Computed values

r2SCAN run on MgCd2ZnTe4 (magnesium cadmium zinc telluride) in Cm, no. 8 finished: volume = 33.1 Å³ per atom
PET-OMat-S (machine-learned potential) run on ordered W0.5Mo0.5O3 in P4mm, no. 99 finished: lowest optical phonon at the zone centre (negative if imaginary) = -128.9 cm⁻¹